Simulation summary

Crystal; Space group; System; Method; Remark; Result
rhombohedral AlAsSeZn (11-20) surface; No. 160; 4.0 Å slab; HSE12s; -; theoretical min. direct gap 3.321 eV
trigonal HgS2Sn (11-20) surface; No. 164; 9.1 Å slab; HSE; -; theoretical min. direct gap 1.216 eV
monoclinic LiO2RbZn; No. 12; -; HISS; -; theoretical min. direct gap 4.662 eV
ScBr2I; C2/m; -; HISS; -; theoretical min. direct gap 4.346 eV
MgY2F8; C2/m; (110) surface, 11.0 Å film; HSE; -; theoretical min. direct gap 8.268 eV
cubic HgKTeTl (110) surface; No. 216; 5.7 Å slab; HSE; doubtful: the cells may differ in a second way, such as a distortion that only some of them made, so their differences needn't come from the stated change; theoretical min. direct gap 1.850 eV
GaAl4PAs4; Imm2; (100) surface, 6.0 Å film; HSE12s+SOC; -; theoretical min. direct gap 1.151 eV
CdZn3S3Te; Cm; -; r²SCAN; -; theoretical min. direct gap 0.741 eV
orthorhombic SnTe4Zr; No. 36; -; GW (G₀W₀@r2SCAN); -; theoretical min. direct gap 0.692 eV
monoclinic Cs2F7Pa (001) surface; No. 15; 3.5 Å slab; HISS; -; theoretical min. direct gap 7.821 eV
tetragonal Pb5S4Se (001) surface; No. 87; 11.9 Å slab; HSE; -; theoretical min. direct gap 2.199 eV
triclinic PtSe4Te; No. 2; isolated sheet, 3-layer slab; HSE06+D3(BJ); -; theoretical min. direct gap 0.835 eV
orthorhombic Au2S4SnSr; No. 23; -; r²SCAN; -; theoretical min. direct gap 1.768 eV
tetragonal HgMg2S4Zn; No. 121; -; WC; -; theoretical min. direct gap 1.833 eV
tetragonal Br2Li4O (100) surface; No. 139; 3.9 Å slab; HSE12s; -; theoretical min. direct gap 5.421 eV
orthorhombic Al2As3B (100) surface; No. 44; 11.2 Å slab; HISS+SOC; -; theoretical min. direct gap 1.926 eV
orthorhombic CaSn2Te3; No. 71; -; HSE; -; theoretical min. direct gap 1.028 eV
tetragonal AtCaF; No. 129; isolated sheet, 3-layer slab; HSEsol; -; theoretical min. direct gap 4.112 eV
tetragonal Ca4PbTe5 (001) surface; No. 139; 15.8 Å slab; HSE; -; theoretical min. direct gap 1.739 eV
WMo2S3Te3; Cm; -; HSE06+D3(BJ); -; "theoretical min. direct gap 1.314 eV; hole effective mass m_h* harmonically averaged over directions 0.825 m₀"
monoclinic Hf4SSe6Te; No. 8; -; rVV10; -; theoretical min. direct gap 0.241 eV
Cd4HgSTe4; R3m; (11-20) surface, 6.8 Å film; HSE; -; theoretical min. direct gap 2.036 eV
tetragonal F5K2NaOTi (100) surface; No. 107; 8.8 Å slab; r²SCAN; -; theoretical min. direct gap 4.218 eV
BaPbHgO2Br2; Cm; (010) surface, 10.3 Å film; MS-PBEl; -; theoretical min. direct gap 3.108 eV